Q: What does r²SCAN+SOC give for Ta2TiCo9 (space group P-3m1) (+3% biaxial strain in the (0001) plane)?
A: The cell volume per atom is 12 A^3/atom.